Compound, Space group, Case, Theory, Remark, Computed smallest direct gap [eV]
α-WCl₆, -, +4.5% shear strain between [1-100] and [11-20], mTASK, -, 2.594
orthorhombic C₅H₁₀CdN₄O₄S₂, "P2₁2₁2₁, orthorhombic", at 6 GPa, HSE06+D3(BJ), -, 5.289
trigonal Ti₃Si₅C₈, "P3m1, trigonal", -, HSEsol, -, 1.839
monoclinic InGaAl₈As₄P₆, "Pm, monoclinic", -1.5% biaxial strain in the (001) plane, TASK, -, 2.132
trigonal hafnium titanium selenide (HfTi₄Se₁₀), "P3̄m1, trigonal", -, HSE06+D3(BJ), doubtful, 0.726
Sc2GeTe, I-42d, -, HSE, -, 1.024
rhombohedral KBiSeTe, "R3m, rhombohedral", -, MN12-SX, -, 2.095
rhombohedral BiAsTe₃, "R3m, rhombohedral", -, HSE06+D3, -, 0.658